Computed values

Compound & Space group & Functional & Remark & Formation energy [eV atom⁻¹] \\
\hline
Mg$_5$ZrTa$_3$ intermetallic & Imm2, orthorhombic & PBEsol & - & 0.2 \\
Mg5PdCu4 & P4/mmm & PBEsol & - & -0.2 \\
Ac$_2$S$_2$Te & P-3m1, trigonal & r2SCAN+D4 & - & -2.4 \\
MgPtAs & F-43m & vdW-DF-cx & doubtful: it includes the strain energy of another functional's geometry & -0.6 \\
V4InGaC2 & P-6m2 & r²SCAN & - & -0.5 \\
Sr$_6$N$_2$OF$_3$ & C2/m, monoclinic & AM05 & - & -2.3 \\
Mg$_2$STe & I-42d, tetragonal & r²SCAN & - & -1.3 \\
Pb$_2$Sn$_4$S$_3$Se$_3$ & P2/m, monoclinic & PBEsol & - & -0.5 \\
Fe$_2$Pt$_2$Ni$_5$ intermetallic & C2/m, monoclinic & r2SCAN+rVV10 & doubtful: it includes the strain energy of another functional's geometry & -0.1 \\
ZrTi3Nb3 & P21/m & HSE06 & doubtful: it includes the strain energy of another functional's geometry & 0.1 \\
Co$_2$GaGe$_2$ (cobalt gallium germanide) & P-3m1, trigonal & r2SCAN+rVV10 & doubtful: it includes the strain energy of another functional's geometry & -0.1 \\
U$_4$ReOsAl$_6$ intermetallic & P-3m1, trigonal & rVV10 & doubtful: it includes the strain energy of another functional's geometry & -0.3 \\
Fe3PtNi3 & I4mm & HSE06 & doubtful: it includes the strain energy of another functional's geometry & -0.2 \\
ZrSnSe$_4$ (zirconium tin selenide) & Imm2, orthorhombic & LDA & - & -0.8 \\
CaScSb (calcium scandium antimonide) & I4/mmm, tetragonal & SevenNet-0 (machine-learned potential) & - & -0.9 \\
Ba$_2$MgBi$_2$ intermetallic & Ibam, orthorhombic & HSE06 & - & -1.0 \\